Calculated properties

r²SCAN+rVV10 gives the 180° domain wall on (010) in polar orthorhombic (Pca21) ZrO2 (wall model: tetragonal pattern reversed, polar layers in register (local Pbca symmetry), ε_biaxial = +1% across the polar axis) (remark: not checked against measurements) a calculated band gap (of a single domain, on the supercell's k-mesh) of 4.40 eV, a calculated band gap (with the walls, on the supercell's k-mesh) of 4.30 eV, a valence band edge relative to a single domain's of -0.01 eV and a conduction band edge relative to a single domain's of -0.12 eV.
PBEsol predicts that randomly placed Ti vacancies in titanium disilicide (TiSi2) (Fddd, No. 70) (36% of Ti sites, equivalent to 11.9 per 100 total lattice sites) has a typical distance from Ti to the nearest Ti of 3.07 Å, a typical distance from Ti to the nearest Si of 2.51 Å and a typical distance from Si to the nearest Si of 2.47 Å.
r²SCAN gives V_Ti in anatase titanium dioxide (I4_1/amd, No. 141) (most stable configuration of each charge state) (remark: a doubtful state; not checked against measurements) a transition level above valence band (0/-4) of 1.05 eV, a pressure coefficient of the transition level's height above the valence band (0/-4) of -6 meV/GPa and a pressure coefficient of the transition level's depth below the conduction band (0/-4) of 3 meV/GPa.
vdW-DF2 predicts that CO adsorbed on bare Ir(111) (coverage 0.98 per nm², intact) (remark: the same calculation in r2SCAN+rVV10 missed its lab check) has an adsorption energy (negative if bound) of -1.65 eV.
HISS predicts that an N vacancy near the interface of SiO2 on Si3N4 (2.4 Å from interface 2 in a-Si3N4, coordinated by 3 Si) (remark: one site in one model; shallow levels aren't counted) has a stable charge with the Fermi level at the VBM of amorphous Si3N4 of 1 e and a stable charge with the Fermi level at the CBM of amorphous Si3N4 of -1 e.
rev-vdW-DF2 predicts that an ordered monolayer of the alcohol C10H5F17O (R-OH → RO* + H*, R = 1H,1H,2H,2H-perfluorodecyl, H* on a surface anion) on bare α-Al2O3(0001) (remark: this kind of calculation missed its lab check; at one density or more, a surface atom has sunk, which raises the work function, and another form may be as low) has a packing density with the lowest energy per molecule (out of 2.04, 2.56 and 3.41) of 2.04 molecules/nm².
ωB97M-V/SMD//B3LYP-D4 gives the first transition state in the aqueous cleavage of the Si-O bond of Si(OH)3-OSi(OSiH3)3 (a cluster model of SiO2) by F⁻ (3 further explicit waters, etchant at 1 mol/L, associative path; at this point: Si-F forms) a Si-O Wiberg bond order (bond to the leaving group) of 0.67, an intrinsic atomic orbital charge on the central Si of 1.90 e, an intrinsic atomic orbital charge on the leaving O of -1.02 e and a Si-F Wiberg bond order (forming bond) of 0.23.
r²SCAN gives the Σ13 (431)[-111] symmetric tilt grain boundary in CsCl-type RuAl (remark: not checked against measurements) a grain boundary energy of 1.595 J/m² and an excess volume per area of 0.31 Å.
r²SCAN predicts that an O atom (neighbours Zn at 1.98 Å (which has 4 O), In at 2.09 Å (5 O), In at 2.30 Å (6 O), In at 2.31 Å (5 O); 2.71 Å from the defect) at interstitial H (charge -1; as H on metal; nearest metals In at 1.8 Å, In at 2.6 Å, In at 2.7 Å, In at 3.0 Å and In at 3.1 Å) in amorphous indium-zinc oxide (5:1 In:Zn) (remark: such values missed their lab check; a learned potential made the glass; usually not the lowest form at this charge) has a quadrupole coupling C_Q of ¹⁷O of 3.31 MHz and a field-gradient asymmetry η of 0.22.
r²SCAN + spin-orbit coupling gives IrTa (Pmma, No. 51) (relaxed using the r2SCAN functional, b the shortest axis and a the longest) a ballistic conductance per area (across the (111) plane) of 0.938 ×10¹⁵ S/m².
RPBE//rev-vdW-DF2 predicts that Mo(111): cyclo[C(CHCH2)CHCHCHCHCH]* → cyclo[C(CHCH)CHCHCHCHCH]* + H* (remark: not checked against measurements) has a reaction energy (each species adsorbed separately) of 0.09 eV.
rev-vdW-DF2 predicts that Ti(C2H4)CpCl2 adsorbed on Al-terminated Al3Ti(110) (remark: this method missed its lab check; some starts fell apart, so it may be short-lived) has a formation energy (against Ti(s), CH4(g), HCl(g) and H2(g)) of 3.22 eV.
r²SCAN+rVV10//rev-vdW-DF2 predicts that Ti(NH2)Br4 adsorbed on the N/Ti-terminated TiN(100) surface (remark: the same calculation in rev-vdW-DF2 missed its lab check) has a formation energy (against Ti(s), HBr(g), NH3(g) and H2(g)) of -9.93 eV.
ωB97X-V gives the transition state of the gas-phase reaction MoOF4 + SiF(OH)(OSiH3)2 → MoO(OSiF(OSiH3)2)F3 + HF (singlet path; second reactant: a molecular model of a silanol beside a fluoride; surface modeled: silica) a H-F distance (forming bond) of 1.20 Å and a H-F Mayer bond order (forming bond) of 0.43.
optB88-vdW//rev-vdW-DF2 predicts that the dissociation of adsorbed CH2CH into adsorbed C2H2 and H on the Al/Ir-terminated IrAl(110) surface (remark: the same calculation in rev-vdW-DF2 missed its lab check) has an activation barrier from the adsorbed reactant of 0.55 eV.
transition-state theory on PBE0-D3(BJ) gives the gas-phase reaction MgMe2 + NH3 → MgMe(NH2) + CH4 (remark: not checked against measurements; the barrier from the reactants' complex may be much higher) a log10 of the rate per molecule in s⁻¹ under 100 Pa of the co-reactant (200 °C) of 2.9, a log10 of the rate per molecule in s⁻¹ under 100 Pa of the co-reactant (300 °C) of 3.0 and a log10 of the rate per molecule in s⁻¹ under 100 Pa of the co-reactant (400 °C) of 3.1.
PW6B95-D3(BJ)//ωB97X-D3(BJ) gives the gas-phase reaction MoH2Cp2 + SiH3OH → MoH(OSiH3)Cp2 + H2 (second reactant: a molecular model of a lone silanol, in its smallest model; surface modeled: silica) (remark: not checked against measurements) a reaction enthalpy at 298 K of 0.2 kJ/mol.
HSE06 gives tantalum and nitrogen co-doped monoclinic ZrO2 (P21/c) with cation-site and anion-site dopant fractions of 3.12% and 1.56% respectively (zero pressure, one Zr31TaO63N SQS) (remark: not checked against measurements) a calculated band gap (counting any defect levels) of 4.88 eV.
r²SCAN+rVV10 gives a full inhibitor layer of acetylacetone (enol) (bound by Hacac + OH* → C5H7O2* + H2O) on amorphous HfO2 with 6.7 OH per nm² (1.19 nm² cell, 3.3 molecules per nm²) (remark: one patch of a glass that a learned potential made) a highest occupied level of the slab (relative to vacuum) of -4.26 eV and a lowest unoccupied level of the slab (relative to vacuum) of -1.74 eV.
r²SCAN predicts that an O atom (bonded to 1 In and 3 Zn; 3.40 Å from the defect) at an O vacancy (charge 0; the missing O was bonded to 1 In, 1 Ga and 1 Zn; nearest metals Ga at 1.4 Å, In at 1.8 Å, Zn at 2.5 Å, In at 3.5 Å and In at 3.5 Å) in amorphous 1:1:4 indium-gallium-zinc oxide (remark: not checked against measurements; a learned potential made the glass; with the core hole its sign may differ) has an initial-state O 1s binding-energy shift (relative to its element's mean in the defect-free film) of -0.01 eV and an initial-state O 1s binding-energy shift (relative to the same atom without the defect) of 0.00 eV.
r²SCAN predicts that Se_N in beta-silicon nitride (P6_3/m, No. 176) (N 2c site on the threefold axis, +1 charge state) has a distance from Se to Si (the 3 nearest Si) of 2.18 Å and a stretching force constant between Se and Si (the 3 nearest Si) of 13.1 eV/Å².
PBEsol ΔSCF on r²SCAN+rVV10 geometries predicts that a C atom (in CH3O3S; bonded to 3 H and S) of the adsorbed product of the step OH* + MeSO3H → O3SMe* + H2O on hydroxylated bixbyite In2O3(111), with 3.4 bridging OH per nm² (coverage 0.56 per nm²) (remark: its lab check passed, but had no case like this; the product may have lower forms) has a core-level C 1s binding energy (from the vacuum level of the adsorbate-free surface, calibrated to one measured line) of 290.76 eV.
ωB97M-V//ωB97X-D3(BJ) predicts that the gas-phase dissociative ionization e⁻ + Rh(EtCp)(cod) → Rh(cod) + EtCp⁺ + 2 e⁻ (cod: 1,5-cyclooctadiene) (remark: not checked against measurements; a ground state's spin is unsure) has a thermochemical threshold energy at 0 K of 11.88 eV.
RPBE//rev-vdW-DF2 predicts that CHC adsorbed on Si-terminated ZrSi2(021) (axes c < a < b) (remark: the same calculation in rev-vdW-DF2 missed its lab check) has a formation energy (against CH4(g) and H2(g)) of 3.42 eV.
B2GP-PLYP-D3(BJ)//ωB97X-D3(BJ) gives the gas-phase dissociation GeMe(SiH3) → GeMe + SiH3 (remark: not checked against measurements) a bond dissociation energy at 0 K of 2.39 eV.
ωB97X-D3(BJ) gives the gas-phase reaction Al(CH3)3 + cyclo[CH2SiH2CH2SiH2] → Al(CH2SiH2CH2SiH2CH3)(CH3)2 (second reactant: a molecular model of a carbosilane ring of two Si; surface modeled: a low-k organosilicate) (remark: the new group bends back onto the metal, which a surface may not allow) a reaction entropy at 298 K and 1 bar of -167.9 J/(mol K) and a zero-point contribution to the reaction enthalpy of 12.1 kJ/mol.
LAK on r²SCAN geometries gives an O atom (bonded to 2 In and 2 Zn at 2.01 to 2.21 Å) in amorphous In-Ga-Zn oxide (In:Ga:Zn = 3:1:1) (defect-free, quenched sample 2) (remark: such values missed their lab check; a learned potential made the glass) a quadrupole coupling C_Q of ¹⁷O of -2.31 MHz.
r²SCAN gives a free-standing 3.08 nm thick (10-10) film of molybdenum phosphide (MoP) (P-6m2, No. 187) (thickness: 22 atomic layers, surfaces: nonequivalent, top termination: P) (remark: this method missed its lab check on elements' work functions) a work function (mean of the top and bottom faces) of 4.78 eV.
r²SCAN+rVV10 predicts that a 2-atom Au cluster on monolayer WSe2 (lowest flat-lying form) has a shortest Au-Au distance within the cluster of 2.54 Å, a shortest distance to a surface Se atom of 2.71 Å, a net Bader charge on the cluster of -0.10 e, a net Hirshfeld spin moment on the cluster of 0.0 μB and an adhesion energy against the free cluster frozen in this shape (positive if bound) of 1.09 eV.
LAK + Boltzmann transport with a constant mean free path gives fluorite-type platinum dialuminide (Fm-3m, No. 225) (structure optimized with r2SCAN) (remark: the same calculation in r2SCAN missed its lab check) an apparent carrier density from the size of the mean Hall coefficient at 295 K of 12.1 ×10²² cm⁻³ and a Hall mobility at 295 K per nm of mean free path of 0.632 cm²/(V s).
HSE06 predicts that an added B atom (bonded to 3 O at 1.36 to 1.37 Å; 3.3 Å into the amorphous SiO2 from the interface) at a Si dangling bond (backed by three O) with B in place of the Si (charge 0; 3.3 Å into the amorphous SiO2 from the interface) in a stack of Si(001)–SiO2 interface (remark: one small model of the interface) has an intrinsic-atomic-orbital (IAO) charge of B (ground state) of 0.73 e.
PBE0-D3(BJ)//ωB97X-D3(BJ) gives the gas-phase dissociative electron attachment e⁻ + HfF4(NMe3) → HfF4⁻ + NMe3 (remark: not checked against measurements) a thermochemical threshold energy at 0 K of 0.73 eV.